Calculated properties

Calculations on the Ru5Rh (10-10) surface [R32] (4.0 Å film) with r2SCAN yield a surface energy per unit area of 3.24 J/m2.
With r2SCAN, we obtain for Zr substituting for Nb in cubic perovskite BaNbO3 [Pm-3m] (1 in 8) a D(E) averaged from about 0.4 eV below to about 0.4 eV above E_F of 0.271 states/eV per atom.
With PBEsol, we obtain for ordered Al0.5In0.25Ga0.25P0.75Sb0.25 [Amm2] an incompressibility of 71 GPa.
Calculations on a neutral V_Sc center (site 1 of 2) in Sc4InAlN6 [P2/m] (24-atom cell, from the pure elements) with r2SCAN yield a formation energy E_f of 9.63 eV.
With TASK, we obtain for an As_Ta center in perovskite potassium tantalum oxide (25% As) an E_onset (α = 10 μm⁻¹) of 4.374 eV, a reflectance (589 nm) of 12.91 %, a 589 nm refractive index of 2.122, a 589 nm extinction coefficient of 0.000, a 193 nm refractive index of 1.878 and a 193 nm extinction coefficient of 1.186.
Calculations on potassium niobium oxide [P4mm] with WC yield a calculated widest band gap in the vicinity of the Fermi level of 1.569 eV and a calculated gap between the highest occupied and lowest unoccupied levels of 1.569 eV.
With r2SCAN, we obtain for the ScInS2 (11-20) surface [R-3m] (3.7 Å film) an EA of 3.40 eV.
With r2SCAN, we obtain for titanium monosilicide [Cmcm] a lattice constant a of 3.510 angstrom, a b of 9.360 angstrom and a lattice parameter c of 3.592 angstrom.
With PBEsol, we obtain for V3Mo2Ru [P4/mmm] an incompressibility of 255 GPa.
With SevenNet-0 (machine-learned potential), we obtain for the CaPdPtGe2 (100) surface [I-4m2] (8.6 Å film) a surface energy per unit area of 0.64 J/m2.
With r²SCAN+rVV10, we obtain for MnTiVSe4 [P1] a highest spin moment of any atom of 4.387 Bohr magnetons.
Calculations on the CsSnSbBr6 (11-20) surface [P312] (7.4 Å film) with r2SCAN yield a surface energy per unit area of 0.07 J/m2.
With PBEsol, we obtain for a Cd_Cr center in Rb2CrH5 [P4/mmm] (1 in 4) (remark: not the ground state) a calculated gap between the highest occupied and lowest unoccupied levels of 0.417 eV.
With MS-B86bl, we obtain for a Hg_Ag center (site 2 of 2) in LaAg5F8 [I-4m2] (20% Hg) a calculated widest band gap in the vicinity of the Fermi level of 2.085 eV and a calculated gap between the highest occupied and lowest unoccupied levels of 0.000 eV.
With PBEsol, we obtain for a Bi_Sn center in copper cobalt tin selenide [I-42m] (1 in 4) (remark: doubtful) a net spin magnetisation per cell of 0.228 Bohr magnetons and a highest spin moment of any atom of 1.782 Bohr magnetons.
Calculations on a Zr_W center (site 2 of 2) in HfW3C4 [P-1] (1 in 12) with r²SCAN+SOC (remark: doubtful: it includes the strain energy of another functional's geometry) yield a substitution energy E_sub of -3.13 eV.
Calculations on Cu2HfSe3 [C2/m] with PBEsol yield a polycrystalline transverse sound velocity of 1.874 km s⁻¹ and a Θ_D (elastic) of 229.3 K.
With PBEsol+DMFT, we obtain for a Pd_Ca center in K2NiF4-type C2S (1 in 10) a maximum dynamically screened moment of a d shell in the paramagnetic state of 1.725 Bohr magnetons and a largest instantaneous d-shell moment m_inst of 1.790 Bohr magnetons.
Calculations on Ag2H2F5 [Immm] with SevenNet-0 (machine-learned potential) (remark: without LO-TO splitting) yield a highest optical phonon frequency at Γ of 1649 cm^-1.
Calculations on the Sc3RhGa2 (110) surface [P4/mmm] (4.6 Å film) with r²SCAN+D3(BJ)-ATM yield a surface energy per unit area of 1.57 J/m2.
With PBEsol, we obtain for the Sc2TiRu3Si3 (010) surface [Amm2] (17.4 Å film) a vacuum work function of 3.87 eV.
Calculations on the (010) surface of CsSnF3 [Pnma] (9.0 Å film) with r2SCAN (remark: doubtful: it includes the strain energy of another functional's geometry) yield a surface energy per unit area of 0.16 J/m2.
With MACE-MPA-0+D3(BJ) (machine-learned potential), we obtain for GaB3N4 [P-43m] a formation enthalpy of -0.87 eV atom⁻¹.
Calculations on the (101) surface of LaSc2In3 [P4/mmm] (10.3 Å film) with HSE06 (remark: doubtful: it includes the strain energy of another functional's geometry) yield a surface energy per unit area of 1.06 J/m2.